{"compound": "hafnium germanate", "space_group": "C2/m", "system": "on the lattice of HfTiO4", "method": "DFT (PBEsol)", "remark": "without LO-TO splitting", "maximum zone-center phonon frequency (no LO-TO splitting) [1/cm]": 918}
{"compound": "WC-type NbN", "space_group": "P-6m2", "system": "+3% uniaxial strain along [1-100]", "method": "DFT (PBEsol)", "average Poisson strain [%]": -0.631}
{"compound": "WMoO6", "space_group": "P21", "system": "+3.38% shear strain between [100] and [010]", "method": "HSE06@PBE", "theoretical bandgap energy [eV]": 2.91}
{"compound": "InB3N3Sb", "space_group": "Pmm2", "method": "r2SCAN+rVV10", "density of states within about 0.2 eV of the Fermi energy [states/eV per atom]": 0.162}